Computed values

With ωB97X-D3(BJ), we obtain for gaseous Cr(OAc)3 (name: tris(acetato)chromium) a q_Hirshfeld(Cr) of 0.65 e, a Hirshfeld charge on each acetato ligand of -0.21 e, a Hirshfeld ρ_s(Cr) of 2.82 and a Hirshfeld spin population on each acetato ligand of 0.06.
With ωB97X-D3(BJ), we obtain for gaseous Cr(CO)4(PH3) (name: tetracarbonyl(phosphine)chromium) a q_Hirshfeld(Cr) of 0.23 e, a lowest sum of C and O Hirshfeld charges within one carbonyl ligand of -0.14 e, a highest net charge on an individual carbonyl ligand from Hirshfeld population analysis of -0.08 e and a q_Hirshfeld(PH3) of 0.17 e.